Calculated properties

1. amorphous Ga2O3, O atom (neighbours Ga at 1.88 Å (which has 4 O), Ga at 1.91 Å (4 O), Ga at 2.20 Å (5 O), Ga at 2.20 Å (6 O); 3.96 Å from the defect) at an O vacancy holding one H (charge +1; as H on metal; the missing O was bonded to 3 Ga; nearest metals Ga at 1.8 Å, Ga at 2.1 Å, Ga at 2.4 Å, Ga at 3.2 Å and Ga at 3.5 Å): HSE06 ΔSCF on r2SCAN geometries (remark: not checked against measurements; a learned potential made the glass; without the cell's charged background, about 0.2 eV higher per unit of positive charge) E_B(O 1s) − ⟨E_B(O 1s, defect-free film)⟩ 0.41 eV
2. hydroxylated (001) surface of monoclinic HfO2 with 7.6 bridging OH groups per nm², O atom (bonded to C, and to Hf of the surface) of intact adsorbed acetylacetone (enol), surface coverage 0.95 nm⁻²: r2SCAN ΔSCF on r2SCAN+rVV10 geometries (remark: not checked against measurements; at best metastable, as a reacted form is lower) O 1s binding energy shift relative to O bonded to C in gas-phase acetylacetone -0.27 eV, initial-state part of the O 1s shift (relative to O bonded to C in gaseous Hacac) 1.08 eV, ΔBE_fs(O 1s) relative to O bonded to C in gas-phase Hacac -1.35 eV